Computed values

1. monoclinic CuK₃Sb₂ (space group P2₁): mBJ calculated mBJ band gap indirectness (E_dir − Eg) 0.00 eV